When a short-circuited metal-insulator-metal stack (metal: Mo(110), insulator: wurtzite Al₀.₆₇Sc₀.₃₃N(0001)) (8 cation planes thick, ordered alloy with zigzag chains of the rarer cation, bcc Mo strained to fit the film, abrupt single-domain model, with 1/3 N added for each outermost cation at its top interface, polarized toward the top interface, at the interface that the polarization points toward) is calculated with r²SCAN+rVV10 (remark: not checked against measurements), the areal density of Al(film)–Mo(electrode) contacts is 9.6 per nm², the closest Al(film)···Mo(electrode) contact is 2.98 Å and the avg. contact length, film Al to electrode Mo is 3.11 Å.